{"formula": "Fr2PuCl6", "sg": "P-3m1", "xc": "r2SCAN+U", "energy above the hull (EAH) [meV/atom]": 0.0, "density [g/cm³]": 4.86}
{"formula": "Hf4Co7Si6", "sg": "Im-3m", "xc": "r²SCAN", "Hf 5d orbital occupancy per atom": 3.2, "Hf 5d-band center vs. EF (occupied states) [eV]": -3.57, "Co 3d orbital occupancy per atom": 8.0, "Co 3d-band center vs. EF (occupied states) [eV]": -2.39, "Si 3p orbital occupancy per atom": 3.0, "Si 3p-band center vs. EF (occupied states) [eV]": -4.36}